First-principles data

shorted capacitor of polar (Pca21) Hf0.5Zr0.5O2 (001) on Ti-ended TiN(111) and under Al(111), 8 cation planes thick, ordered alloy, rock-salt TiN and fcc Al strained to fit the film, abrupt single-domain model, polarization counted from cubic fluorite, polarized away from the top interface, at the interface that the polarization points away from
functional: r²SCAN+rVV10
remark: not checked against measurements; the top electrode is strained by up to 6.9%; an electrode reconstructed; the film became distorted at an interface
number of contacts from film O to electrode Al, normalized by interface area: 7.6 per nm²
minimum d(O–Al) across the interface (film O, electrode Al): 1.78 angstrom
mean contact distance d(O_film–Al_electrode): 1.79 angstrom
number of contacts from film Zr to electrode Al, normalized by interface area: 11.4 per nm²
minimum d(Zr–Al) across the interface (film Zr, electrode Al): 3.32 angstrom
mean contact distance d(Zr_film–Al_electrode): 3.40 angstrom